Simulation summary

According to r²SCAN, NaLuPoTe in #166 (2 + 2 superlattice) has a ρ_calc of 6.968 g/cc, a mean nearest-neighbour distance of 3.120 Å, a unit-cell parameter a of 4.401 Å, a lattice parameter c of 45.56 Å, an average bond length from Po to its 6 closest atoms of 3.202 Å and an average bond length from Te to its 6 closest atoms of 3.147 Å. At the GGA-PBEsol level, PtMn in Pm-3m (remark: not the ground state) shows a net magnetization of 2.22 μ_B/atom.